Formula, Symmetry, System, Method, Remark, Result
CsKPdI4, Pmmm, -, DFT-PBEsol, doubtful, mean clamped-ion dielectric constant 3.609; zero-frequency electronic refractive index (directional average) 1.900
monoclinic AlNbO4, C2/m, +1% isotropic strain within the (001) plane, r2SCAN+D3(BJ)-ATM, -, mean clamped-ion dielectric constant 3.909; zero-frequency electronic refractive index (directional average) 1.977
Fr2LuAgI5Br, I4mm, -, DFT-PBEsol, -, mean clamped-ion dielectric constant 4.573; zero-frequency electronic refractive index (directional average) 2.138; linear birefringence (e-ray index minus o-ray index) -0.057
RbLuRuH6, F-43m, -, HLE16, -, mean clamped-ion dielectric constant 4.694; zero-frequency electronic refractive index (directional average) 2.167; linear birefringence (e-ray index minus o-ray index) 0.000